Calculations on a zirconium–zirconium defect pair (Zr_Al–Zr_Al) in α-Al2O3 (charge +1, spin 1/2, about D3 symmetry, nucleus: Al with 6 O at 1.84 to 1.97 Å, 3.27 Å from the atom with the most spin, mean of 6 alike) with r2SCAN on HSE06 geometries yield an aluminum-27 nuclear quadrupole coupling eQV_zz/h of 2.29 MHz and a Voronoi spin population of the atom of 0.000 electrons.

With DD-PBE0 on HSE06 geometries, we obtain for O on N's site next to Zr on Al's site in wurtzite AlN (P63mc) (charge 0, spin 1, about Cs symmetry, nucleus: Al with 4 N at 1.87 to 1.91 Å, 2.9 Å from the atom with the most spin, mean of 2 alike) (remark: the ground state is unsure) an aluminum-27 nuclear quadrupole coupling eQV_zz/h of -2.48 MHz and a Voronoi spin population of the atom of 0.049 electrons.